1. CsK2TlCl4 (No. 10): TASK (remark: doubtful) average electron effective mass 1.05 m_0
2. C12H12N2Te2 (P-1): HSE06+D3(BJ) (remark: doubtful: the cell may not be fully relaxed) average electron effective mass 1.14 m_0
3. Ag4Cd2SnGeS8 (Pm), at 4.5 GPa: r2SCAN average electron effective mass 0.16 m_0
4. CsSrCaO6Br (R3): r2SCAN-L average electron effective mass 0.86 m_0
5. K2SrPbI6 (No. 225), with the lattice vectors of K2CaPbI6: PBEsol (remark: doubtful) average electron effective mass 0.41 m_0
6. SrCaS2O8 (No. 148), +1.6% [0001] uniaxial strain, lateral dimensions fixed: PBEsol average electron effective mass 0.49 m_0
7. WMoSSe3 (No. 6): mBJ (remark: doubtful) average electron effective mass 0.71 m_0
8. Mg2Zn3SSe4 (No. 160), under biaxial strain of +3% in the (10-10) plane, other dimensions fixed: r2SCAN average electron effective mass 0.17 m_0
9. C4H12Br4FeAs (F-43m): HSE06+D3 (remark: doubtful) average electron effective mass 3.43 m_0
10. Li2HgGeS2Se2 (No. 42): LDA average electron effective mass 0.16 m_0
11. zinc-blende SiGe (F-43m): LDA average electron effective mass 0.26 m_0
12. Al5GaP5As (No. 25), strained +6.75% in shear between [001] and [010]: HSE12s average electron effective mass 0.32 m_0
13. NaCaP (No. 216): HSE06 average electron effective mass 0.59 m_0
14. tetragonal ZrO2, strained +1.5% in shear between [001] and [110]: WC average electron effective mass 0.76 m_0
15. cubic BaTiO3: r2SCAN average electron effective mass 0.64 m_0 [observed: BaTiO3 (P4mm): electron mass = 6.5 m_e]
16. C7H3F2As (P21/m), at 4 GPa: rVV10 (remark: doubtful: the cell isn't fully relaxed) average electron effective mass 1.79 m_0
17. CdZn3Se2Te2 (No. 160): r2SCAN+rVV10 average electron effective mass 0.11 m_0
18. ZrFe2Sn (Fm-3m): r2SCAN (remark: doubtful) average electron effective mass 1.14 m_0
19. Sr2HFBr2 (No. 115), with the lattice vectors of Ba2HFBr2: r2SCAN average electron effective mass 0.54 m_0
20. ScHfNO2 (No. 24), under biaxial strain of +2% in the (001) plane, other dimensions fixed: mBJ average electron effective mass 0.92 m_0
21. NaSrTiNbO6 (No. 216): BEEF-vdW average electron effective mass 0.52 m_0
22. Li2SiTeO6 (No. 146): MS2 average electron effective mass 0.62 m_0
23. Fr5BrClI3 (No. 1), P1 ordering, 40% unlike pairs: r2SCAN average electron effective mass 0.34 m_0
24. RbTaBr6 (No. 166): HSE06 (remark: doubtful: two programs disagree under PBEsol) average electron effective mass 1.92 m_0